Q: What does r2SCAN+U give for AgFe(SO₄)₂ (C2/m, no. 12)?
A: The electron mass (normal to the bc plane) is 38 m_e.